DFT results

Q: What does r2SCAN+rVV10 give for polar orthorhombic Hf0.5Zr0.5O2 (space group Pca2_1) with 3.12% of the cations replaced by Ga and 1.56% of the anions replaced by F (0 GPa, one Zr16Hf15GaO63F quasirandom supercell, spatially uniform +P to −P switching, cross-plane oxygen motion through Pbcm)?
A: The volume per cation site (at the transition state) is 32.61 Å³ and the calculated band gap (at the transition state) is 4.59 eV.

Q: What does r2SCAN+rVV10 give for ZrO2:Sr (Pca2₁, 9.38% cation-site substitution, 4.69% of O sites vacant for charge balance) (cell and ions relaxed to zero stress, single Zr29Sr3O61 SQS cell)?
A: The volume per cation site is 34.89 Å³ and the mean polar displacement of the anions from their fluorite sites is 0.223 Å.

Q: What does r2SCAN+rVV10 give for GaN in the flat-layer P6_3/mmc-type hexagonal structure (planarity imposed), 4.17% of cation sites occupied by In (cell and ions relaxed to zero stress, single Ga46In2N48 SQS cell)?
A: The volume per cation site is 22.52 Å³ and the c/a ratio is 1.424.

Task: estimate the r2SCAN+rVV10 result for polar orthorhombic (Pca21) HfO2 with Mg on 3.12% of the cation sites and compensating vacancies on 1.56% of the O sites ((001) film at +3% biaxial strain, one quasi-random Hf31MgO63 cell).
Answer: volume per cation site 34.59 Å³, mean polar displacement of the anions from their fluorite sites 0.229 Å and mean in-plane stress (positive if tensile) 11.3 GPa

Task: estimate the r2SCAN+rVV10 result for sphalerite-structure Ga0.75Sc0.25N:In (4.17 at.% of cations) (cell and ions relaxed to zero stress, single Ga34Sc12In2N48 SQS cell).
Answer: volume per cation site 24.39 Å³

Task: estimate the r2SCAN+rVV10 result for wurtzite AlN doped with O (12.5% of anion sites), charge-compensated by cation vacancies (4.17% of cation sites) (unstressed, Al46N42O6 simulation cell, polarization switching of 48 f.u. along the lowest unconstrained path identified).
Answer: volume per cation site (at the transition state) 21.04 Å³, c/a ratio (at the transition state) 1.610 and calculated band gap (at the transition state) 4.32 eV

Task: estimate the r2SCAN+rVV10 result for Hf0.5Zr0.5O2:Sr (Pca2₁, 6.25% cation-site substitution, 3.12% of O sites vacant for charge balance) (film orientation (111), +2% biaxial strain, Hf15Zr15Sr2O62 simulation cell, one quasi-random structure).
Answer: volume per cation site 34.72 Å³, mean polar displacement of the anions from their fluorite sites 0.252 Å and mean in-plane stress (positive if tensile) 5.7 GPa

Q: What does r2SCAN+rVV10 give for HfO2:(Gd,Nb) in the polar Pca2₁ phase, on 3.12% and 3.12% of cation sites respectively (zero pressure, single Hf30GdNbO64 SQS realization, lowest switching path found with all atoms free to move independently, 32 f.u.) (remark: 4f levels left out)?
A: The volume per cation site (at the transition state) is 33.03 Å³ and the calculated band gap (at the transition state) is 3.58 eV.

Task: estimate the r2SCAN+rVV10 result for C-doped polar orthorhombic Hf0.5Zr0.5O2 (Pca2₁) with C on 3.12% of cation sites (0 GPa, one Zr16Hf15CO64 quasirandom supercell, spatially uniform +P to −P switching, cross-plane oxygen motion through Pbcm).
Answer: volume per cation site (at the transition state) 33.02 Å³ and calculated band gap (at the transition state) 3.82 eV

Q: What does r2SCAN+rVV10 give for yttrium- and scandium-doped Pca2_1 Hf0.5Zr0.5O2 with the two dopants on 3.12% and 3.12% of the cation sites respectively and 1.56% of the O sites vacant for charge compensation (zero pressure, single Hf15Zr15YScO63 SQS realization, lowest switching path found with all atoms free to move independently, 32 f.u.)?
A: The volume per cation site (at the transition state) is 33.63 Å³ and the calculated band gap (at the transition state) is 4.20 eV.

Task: estimate the r2SCAN+rVV10 result for Al0.83Sc0.17N in the flat-layer P6_3/mmc-type hexagonal structure (planarity imposed), 8.33% of cation sites occupied by Y (cell and ions relaxed to zero stress, single Al36Sc8Y4N48 SQS cell).
Answer: volume per cation site 21.82 Å³ and c/a ratio 1.263

Task: estimate the r2SCAN+rVV10 result for ZrO2:Al (Pca2₁, 6.25% cation-site substitution, 1.56% of O sites vacant for charge balance) (film orientation (001), -3% biaxial strain, Zr30Al2O63 simulation cell, one quasi-random structure).
Answer: volume per cation site 32.22 Å³, mean polar displacement of the anions from their fluorite sites 0.253 Å and mean in-plane stress (positive if tensile) -13.9 GPa

Task: estimate the r2SCAN+rVV10 result for Ba-doped m-Hf0.5Zr0.5O2 (P21/c), 3.12 cat% Ba, with 1.56% compensating O vacancies (epitaxially strained to the (001) plane of the polar phase at +1% biaxial strain, in its own lowest-energy orientation, single Zr16Hf15BaO63 SQS).
Answer: volume per cation site 35.07 Å³ and mean in-plane stress (positive if tensile) 3.3 GPa

Q: What does r2SCAN+rVV10 give for polar orthorhombic (Pca21) ZrO2 with Nb on 3.12% of the cation sites and N on 1.56% of the anion sites (stress-free, one quasi-random Zr31NbO63N cell, uniform polarization reversal through the tetragonal structure)?
A: The volume per cation site (at the transition state) is 33.93 Å³ and the calculated band gap (at the transition state) is 3.75 eV.

Q: What does r2SCAN+rVV10 give for (Ca, O)-codoped rock-salt Al0.67Sc0.33N with 2.08% of the cations replaced by Ca and 2.08% of the anions by O (cell and ions relaxed to zero stress, single Al31Sc16CaN47O SQS cell)?
A: The volume per cation site is 18.95 Å³.

Q: What does r2SCAN+rVV10 give for wurtzite AlN with Mg on 12.5% of the cation sites and Zr on 12.5% of the cation sites (stress-free, one quasi-random Al36Mg6Zr6N48 cell, uniform polarization reversal through the layered hexagonal structure)?
A: The volume per cation site (at the transition state) is 21.29 Å³, the c/a ratio (at the transition state) is 1.294 and the calculated band gap (at the transition state) is 1.82 eV.